Calculated properties

Q: What does r2SCAN meta-GGA give for ZrCuGe (I4/mmm)?
A: The average vacancy-set energy is 2.34 eV.

Task: estimate the r2SCAN meta-GGA result for Ca3AlGe2 (Pnma).
Answer: average vacancy-set energy 1.15 eV

Q: What does r2SCAN meta-GGA give for Zr12Ni13Si11 (Pm)?
A: The average vacancy-set energy is 2.05 eV.

Q: What does r2SCAN meta-GGA give for ThSi2-type BaGe2 (I4_1/amd)?
A: The average vacancy-set energy is 1.13 eV.

Q: What does r2SCAN meta-GGA give for Zr3Ni (Cmcm)?
A: The average vacancy-set energy is 1.71 eV.

Q: What does r2SCAN meta-GGA give for TiTa4Si2Sb (I4/mcm)?
A: The average vacancy-set energy is 1.86 eV.

Task: estimate the r2SCAN meta-GGA result for Mo2Al3Si (C2).
Answer: average vacancy-set energy 2.66 eV

Task: estimate the r2SCAN meta-GGA result for HfZr4Ge3 (I4/mcm).
Answer: average vacancy-set energy 2.27 eV

Q: What does r2SCAN meta-GGA give for Mn4Pd (I4/m)?
A: The average vacancy-set energy is 1.45 eV.

Q: What does r2SCAN meta-GGA give for Ce2Ir3Al9 (Cmcm)?
A: The average vacancy-set energy is 2.44 eV.

Q: What does r2SCAN meta-GGA give for Cu8Ge3 (C2/m)?
A: The average vacancy-set energy is 0.26 eV.

Q: What does GGA-PBEsol give for Y6PtCu23Zn6 (P3m1)?
A: The average vacancy-set energy is 1.18 eV.

Task: estimate the r2SCAN meta-GGA result for V5Ni2Rh (P-4m2).
Answer: average vacancy-set energy 2.36 eV

Q: What does r2SCAN meta-GGA give for CaCo2Si2 (I4/mmm)?
A: The average vacancy-set energy is 2.41 eV.

Task: estimate the r2SCAN meta-GGA result for L10 FeNi (P4/mmm).
Answer: average vacancy-set energy 1.89 eV

Q: What does r2SCAN meta-GGA give for L12 MnNi3 (Pm-3m)?
A: The average vacancy-set energy is 2.12 eV.